r²SCAN predicts that Al4AsN3 [Pm-3m] (remark: doubtful: the cell and its end members may not have kept one structure) has an alloy formation enthalpy from the Fm-3m parent compounds AlN and AlAs of 800.2 meV/atom. PW91 gives Al2AsN [P4/mmm, #123] (remark: doubtful: it includes the strain energy of another functional's geometry) an alloy formation enthalpy from the Fm-3m parent compounds AlN and AlAs of 780.1 meV/atom.